Computed values

ZrFe₄Ge₂ [P4₂/mnm, #136]; PBEsol; ρ_calc 8.434 g/cc; average nearest-neighbor distance 2.384 angstrom; cell length a 6.941 angstrom; c 3.759 angstrom; mean nearest-neighbour (NN) distance of germanium for a coordination number of 6 2.365 angstrom
Hf₈Si [I4/mmm, #139]; r²SCAN; electronic DOS in a window of about ±0.4 eV centered on the Fermi energy 0.935 states/eV per atom
TiCo₂Al₅ [I4/mmm, #139], neutral antisite Co on the Al sublattice (CoAl) (12-fold site), pure-element reservoirs, 32-atom supercell; PBEsol; formation energy 0.9 eV
caesium manganese bromide (CsMnBr₃) [P6₃/mmc, #194], (101̄0)-oriented surface, 13.1 Å thick film; PBEsol (remark: not the ground state); largest atomic spin magnetic moment 4.449 μ_B
CuTi₂O₅ [C2/c, #15], neutral Ti self-interstitial (Tiᵢ), 32-atom simulation cell; r²SCAN; total spin magnetic moment of the cell 0.000 μ_B; largest atomic spin magnetic moment 0.000 μ_B
WMoS₃Se [Pm, #6], isolated sheet, layer count 1; rev-vdW-DF2 (remark: doubtful); conduction-band effective mass 0.46 m0
BeZnTe₂ [I4̄2d, #122], (110)-oriented surface, 6.2 Å thick film; HSE06; theoretical lowest direct bandgap 2.498 eV
Mg₂SeTe [R3̄m, #166], (112̄0)-oriented surface, 6.0 Å thick film; r²SCAN; ionization potential 4.7 eV